Computed values

beta-gallium oxide, Al substitutional on Ga complexed with a Ga-site vacancy, charge -1, spin 1, on the Ga site with 4 O at a mean 1.84 Å and the Ga site with 4 O at a mean 1.84 Å, about C2h symmetry, nucleus: Ga with 4 O at 1.82 to 1.86 Å, 4.28 Å from the atom with the most spin, mean of 2 alike by HSE06 hybrid DFT => ⁶⁹Ga quadrupole coupling constant 15.8 MHz, asymmetry parameter of the electric-field-gradient (EFG) tensor 0.77, N↑ − N↓ in the atom's Voronoi cell 0.000 electrons
β-silicon nitride, Ge substitutional on Si, in the q = -2 charge state by r2SCAN meta-GGA => 3-atom average of the N net atomic charge (Bader) at 1.7 Å from the defect center -2.15 e, Bader partial charge q on one nitrogen atom lying 2.6 Å from the defect center -2.23 e, 6-atom average of the Si net atomic charge (Bader) at 2.9 Å from the defect center 3.10 e, Bader partial charge q on one nitrogen atom lying 2.9 Å from the defect center -2.33 e, Bader partial charge q on one silicon atom lying 3.6 Å from the defect center 3.09 e, Bader partial charge q on one nitrogen atom lying 3.6 Å from the defect center -2.34 e
parallel bilayer of Bi2Se3 on InSe in AbbA BcAbC stacking, stacking sequence read from the bottom up, capital letters denote anions, lattice-matched by strain by rev-vdW-DF2 (remark: not checked against measurements) => valence band edge Ev relative to the vacuum above the top surface -5.815 eV, E_CBM w.r.t. the vacuum above the top surface -5.109 eV
the reaction CH3* → CH2* + H* on Al/Ni-terminated NiAl(110) precovered with 8.5 CH3 per nm², 0.94 nm² cell by harmonic transition-state theory on RPBE//rev-vdW-DF2 (remark: the layer rearranges into a higher form than its reference, and a lower one may exist) => log10 k_fwd (s⁻¹) at 200 °C 4.6, log10 k_fwd (s⁻¹) at 300 °C 6.1, log10 k_fwd (s⁻¹) at 400 °C 7.2, log10 kb (s⁻¹ per site, unit coverages) at 300 °C 7.6